{"compound": "sublimation 1/2 Ga2(C7H10NO)2(Me)4(s) → GaC9H16NO(g) (C7H10NO has SMILES [O-]N=C1CC2CCC1C2)", "system": "molecular crystal, space group C2/c, 2 formula units per primitive cell", "method": "r2SCAN-D4//rev-vdW-DF2", "remark": "the same calculation in rev-vdW-DF2 missed its lab check on differences between like compounds", "static sublimation energy (no vibrations) [kJ/mol]": 169.1, "sublimation enthalpy at 298 K (estimated as the static energy minus 2RT) [kJ/mol]": 164.1}
{"compound": "Rh(EtCp)(chd) adsorbed on Rh(111)", "system": "chd: 1,3-cyclohexadiene", "method": "rev-vdW-DF2", "remark": "this method missed its lab check", "adsorption energy (negative if bound) [eV]": -1.50, "formation energy (against Rh(s), CH4(g) and H2(g)) [eV]": 12.21}
{"compound": "splitting of a free CHI3 molecule into neutral CI3 and H fragments", "method": "PBE0-D3(BJ)//ωB97X-D3(BJ)", "remark": "not checked against measurements", "bond dissociation energy at 0 K [eV]": 3.70}
{"compound": "non-crystalline In–Ga–Zn oxide with [In]:[Ga]:[Zn] = 5:1:3", "system": "O atom (bonded to 2 In, 1 Ga and 1 Zn at 1.89 to 2.27 Å), defect-free, quenched sample 3", "method": "DFT (r2SCAN)", "remark": "such values missed their lab check; a learned potential made the glass", "quadrupole coupling C_Q of ¹⁷O [MHz]": 2.03, "field-gradient asymmetry η": 0.39}
{"compound": "isolated neutral Be–Mn atom pair", "system": "lowest electronic state found", "method": "scalar-relativistic r2SCAN", "highest occupied orbital energy (0.8 Å apart) [eV]": -2.15, "highest occupied orbital energy (0.9 Å apart) [eV]": -3.93, "highest occupied orbital energy (1 Å apart) [eV]": -4.58, "highest occupied orbital energy (1.1 Å apart) [eV]": -5.16, "highest occupied orbital energy (1.2 Å apart) [eV]": -5.49, "highest occupied orbital energy (1.3 Å apart) [eV]": -5.33}
{"compound": "Cu2O(100) with 5.6 bridging OH/nm² (model of native copper oxide)", "system": "reaction [C4H9S]* + MoCl5 → Cl* + [C4H9S]MoCl4 at a full inhibitor layer of butanethiol (bound by BuSH + OH* → C4H9S* + H2O; 5.6 per nm²), 1.43 nm² cell", "method": "HSE06-D3(BJ)//r2SCAN+rVV10", "remark": "not checked against measurements; a higher saddle may lie on the way; a surface atom is drawn up, over an unknown barrier; from a constrained structure, not a true saddle; includes a rearrangement of the surface; its electronic state is in doubt; the adsorbed precursor is ionized, so this holds only at about one per cell; the top may be a constrained point on the way into the layer", "activation barrier (from the adsorbed state) [eV]": 2.41}
{"compound": "aqueous conversion of [TiO(C2O4)(OH)2]²⁻ (distorted square pyramidal, singlet, ligand bound by 2 carboxyl O) to [Ti(C2O4)(OH)4]²⁻ (octahedral, singlet, ligand bound by 2 carboxyl O)", "system": "balanced by liquid water; ligand, in any protonation state: oxalate", "method": "ωB97M-V/SMD//B3LYP-D4 with no outer waters", "remark": "not checked against measurements", "standard Gibbs energy change at 25 °C [kJ/mol]": 12.1}
{"compound": "aluminium nitride", "system": "nitrogen–aluminum divacancy (VN–VAl), charge -1, spin 1/2, about Cs symmetry, nucleus: Al with 3 N at 1.82 to 1.84 Å, 3.37 Å from the atom with the most spin", "method": "DD-PBE0 on HSE06 geometries", "remark": "the isotropic part lacks core polarization", "isotropic ²⁷Al hyperfine coupling a [MHz]": 25.5, "axial ²⁷Al hyperfine coupling b (A∥ = a + 2b) [MHz]": 10.2}